DFT results

Compound & Case & Method & Remark & mid-film out-of-plane polarization as a fraction of the bulk value [%] \\
\hline
short-circuited Ir/o-Hf$_{0.5}$Zr$_{0.5}$O$_2$/Ir heterostructure (polar Pca2_1 phase, all layers (111)-oriented) & 6 cation planes thick, ordered alloy, fcc Ir strained to fit the film, abrupt single-domain model, polarization counted from cubic fluorite, with 1/2 O removed for each outermost cation at its top interface, polarized away from the top interface & r2SCAN+rVV10 & not checked against measurements & 108 \\
(001)-oriented polar orthorhombic Hf$_{0.5}$Zr$_{0.5}$O$_2$ (space group Pca2_1) between short-circuited titanium-terminated TiN(111) electrodes & 8 cation planes thick, ordered alloy, rock-salt TiN strained to fit the film, abrupt single-domain model, polarization counted from cubic fluorite, with Al in place of the metal of the electrode's first plane at its top interface, polarized toward the top interface & r2SCAN+rVV10 & not checked against measurements; the film became distorted at an interface & 89 \\